First-principles data

Crystal; Space group; System; Functional; Remark; Result; experiment
NiAg2O2; R-3m, no. 166; substitutional N impurity at the O site (N_O), doped with 12.5% nitrogen; DFT-PBEsol; -; "cell parameter a 2.853 Å; c-axis length 24.82 Å; mean distance between the dopant and its 3 nearest neighbours 1.891 Å; atomic volume change ΔΩ/Ω_0 -0.451 %"; -
Mo3NbS4Se4; P-6m2, no. 187; substitutional I impurity at the Se site (I_Se) (next to 3 Nb), 1 out of 16; r2SCAN+D3(BJ); -; "cell parameter a 3.278 Å; c-axis length 25.37 Å; mean distance between the dopant and its 3 nearest neighbours 2.807 Å; atomic volume change ΔΩ/Ω_0 1.164 %"; -
IrMnCrSi; F-43m, no. 216; substitutional As impurity at the Si site (As_Si), 1 out of 8; DFT-r2SCAN; -; "cell parameter a 6.067 Å; mean distance between the dopant and its 8 nearest neighbours 2.658 Å; atomic volume change ΔΩ/Ω_0 1.087 %"; -
AlGaZnSc; Pmmm, no. 47; -; DFT-r2SCAN; -; "cell parameter a 4.001 Å; lattice constant b 4.043 Å; c-axis length 4.095 Å"; -
GaCoY; P31m, no. 157; -; DFT-r2SCAN; -; "cell parameter a 6.940 Å; c-axis length 3.741 Å"; -
Rh5BeMg2B2; P4/mbm, no. 127; substitutional C impurity at the B site (C_B), 1 out of 8; DFT-PBEsol; -; "cell parameter a 9.111 Å; c-axis length 2.847 Å; mean distance between the dopant and its 6 nearest neighbours 2.119 Å; atomic volume change ΔΩ/Ω_0 -0.201 %"; -
Pt8YLa3; Cm, no. 8; substitutional Ba impurity at the La site (Ba_La) (next to 4 La and 12 Pt), 1 out of 9; DFT-r2SCAN; -; "cell parameter a 9.545 Å; lattice constant b 5.510 Å; c-axis length 9.547 Å; mean distance between the dopant and its 16 nearest neighbours 3.310 Å; atomic volume change ΔΩ/Ω_0 0.544 %"; -
BaAg2GeSe4; I222; Bi substituting for Se, 1 in 16; DFT-r2SCAN; -; "cell parameter a 7.082 Å; lattice constant b 7.439 Å; c-axis length 8.338 Å; mean distance between the dopant and its 3 nearest neighbours 2.783 Å; atomic volume change ΔΩ/Ω_0 1.225 %"; -
orthorhombic CuGeO3; -; substitutional Se impurity at the Ge site (Se_Ge), doped with 25% selenium; r2SCAN+rVV10; "not the ground state; doubtful"; cell parameter a 8.178 Å; -
Ni2Ca2Ge; C2/c, no. 15; -; DFT-r2SCAN; -; "cell parameter a 9.120 Å; lattice constant b 5.516 Å; c-axis length 7.654 Å; theoretical density 4.756 g/cm³; average nearest-neighbour interatomic distance 2.595 Å; lattice angle β of the conventional cell 101.5 deg"; -
ZrSe2; P6_3/mmc, no. 194; -; r2SCAN+D3(BJ); -; "cell parameter a 3.733 Å; c-axis length 25.16 Å"; -
HfCu2Se3; P2_1/m, no. 11; -; r2SCAN+D3(BJ); -; "cell parameter a 6.990 Å; lattice constant b 3.745 Å; c-axis length 9.937 Å; theoretical density 7.059 g/cm³; average nearest-neighbour interatomic distance 2.463 Å; lattice angle β of the conventional cell 101.1 deg"; -
Ta2Zn3O8; C2/c, no. 15; substitutional Co impurity at the Zn site (Co_Zn) (site 1 of 2), 1 out of 6; DFT-r2SCAN; -; "cell parameter a 8.889 Å; lattice constant b 8.450 Å; c-axis length 9.495 Å; mean distance between the dopant and its 4 nearest neighbours 1.955 Å; atomic volume change ΔΩ/Ω_0 -0.131 %"; -
MnK4Br6; R-3c, no. 167; -; DFT-HSE06; -; "cell parameter a 12.78 Å; c-axis length 15.74 Å"; a = 12.68, c = 15.53 Å (K4CdCl6 type, X-ray powder diffraction)
Zn2Ta3N; P4_132, no. 213; substitutional P impurity at the N site (P_N), 1 out of 4; DFT-r2SCAN; -; "cell parameter a 7.063 Å; mean distance between the dopant and its 6 nearest neighbours 2.361 Å; atomic volume change ΔΩ/Ω_0 4.886 %"; -
NiNb; Pmma, no. 51; -; DFT-r2SCAN; -; "cell parameter a 4.366 Å; lattice constant b 2.698 Å; c-axis length 4.765 Å; theoretical density 8.967 g/cm³; average nearest-neighbour interatomic distance 2.619 Å; mean bond length at the Ni site for 12-fold coordination 2.696 Å"; -
AlAgS2; R-3m, no. 166; -; DFT-r2SCAN; -; "cell parameter a 3.529 Å; c-axis length 21.86 Å; theoretical density 4.203 g/cm³; average nearest-neighbour interatomic distance 2.372 Å; smallest interatomic separation 2.360 Å"; AlAgS2 (chalcopyrite, I-42d): density = 3.94 g/cm³
CoMnNbHf; F-43m, no. 216; -; DFT-r2SCAN; -; "cell parameter a 6.210 Å; theoretical density 10.69 g/cm³; average nearest-neighbour interatomic distance 2.689 Å; smallest interatomic separation 2.689 Å"; -
Sn3Ag12Mg; P4/mmm, no. 123; -; DFT-r2SCAN; -; "cell parameter a 4.170 Å; c-axis length 17.04 Å"; -
MoTiSSe3; P-6m2, no. 187; -; r2SCAN+D3(BJ); -; "cell parameter a 3.353 Å; c-axis length 25.31 Å"; -
LaAuO3; P21/m; Zn substituting for Au, 1 in 6; DFT-r2SCAN; -; "cell parameter a 3.945 Å; lattice constant b 6.598 Å; c-axis length 6.191 Å; mean distance between the dopant and its 4 nearest neighbours 1.940 Å; atomic volume change ΔΩ/Ω_0 -0.991 %"; -
scheelite-type CaMoO4; I41/a; Te substituting for Ca, 1 in 8; DFT-r2SCAN; -; "cell parameter a 5.226 Å; c-axis length 11.35 Å; mean distance between the dopant and its 8 nearest neighbours 2.447 Å; atomic volume change ΔΩ/Ω_0 -0.363 %"; -
AlFe2Mn; I4/mmm, no. 139; substitutional Ni impurity at the Fe site (Ni_Fe), 1 out of 16; DFT-PBEsol; -; "cell parameter a 3.963 Å; c-axis length 5.605 Å; mean distance between the dopant and its 8 nearest neighbours 2.437 Å; atomic volume change ΔΩ/Ω_0 0.443 %"; -
α-PbO2; -; substitutional Ge impurity at the Pb site (Ge_Pb), 1 out of 8; DFT-r2SCAN; -; "cell parameter a 4.943 Å; lattice constant b 5.881 Å; c-axis length 5.395 Å; mean distance between the dopant and its 6 nearest neighbours 1.941 Å; atomic volume change ΔΩ/Ω_0 -4.708 %"; -